When c-BN:Si (F-43m) with Si_B on 1.56% of B sites, 1.3×10²¹ cm⁻³ (periodically repeated neutral dopants, lattice constants fixed at the undoped r2SCAN values, no SOC) is calculated with TASK on r²SCAN geometries (remark: not checked against measurements), the Fermi level above the conduction band edge is 0.501 eV. We ran r2SCAN on a Zn atom (bonded to 4 O; 3.82 Å from the defect) at an O vacancy with one H 2.3 Å away (charge -1; as H on metal; the missing O was bonded to 2 Ga and 1 Zn; the metals nearest to the vacant site are Zn at 1.2 Å, Ga at 1.7 Å, Ga at 2.5 Å, Ga at 3.0 Å and Ga at 3.1 Å) in amorphous Ga-Zn oxide (Ga:Zn = 2:1) (remark: such values missed their lab check; a learned potential made the glass; metals trap two of the electrons) and found that its quadrupole coupling C_Q of ⁶⁷Zn is 17.3 MHz and its field-gradient asymmetry η is 0.81. When a pair made of magnesium at the hafnium position and interstitial copper (Mg<sub>Hf</sub>–Cu<sub>i</sub>) in monoclinic hafnium dioxide (charge 0, spin 1/2, about C1 symmetry, nucleus: Hf with 7 O at 2.07 to 2.22 Å and 1 Cu at 2.65 Å, 2.65 Å from the atom with the most spin) is calculated with PBEsol on HSE06 geometries (remark: hardly checked against measurements for such a metal; the isotropic part lacks core polarization), the isotropic ¹⁷⁷Hf hyperfine coupling a is -4.82 MHz and the axial ¹⁷⁷Hf hyperfine coupling b (A∥ = a + 2b) is -0.21 MHz. We ran HSE06-D3(BJ)//r²SCAN+rVV10 with a ωB97M-V cluster correction on the etch step (*Ge)Ge(OH)3 + H2O(g) + NH3(g) → *GeH + Ge(OH)4(g) + NH3(g) (H2O breaking the last Ge-Ge back bond, with NH3 as the proton's relay; once the site has reacted with 2 H2O) on (111)-oriented germanium in which every top surface atom carries one H atom (1.25 nm² surface cell) (remark: r2SCAN+rVV10 missed its lab check on barriers; may include the relief of strain in an etched pit) and found that its reverse barrier (from the adsorbed products) is 0.98 eV.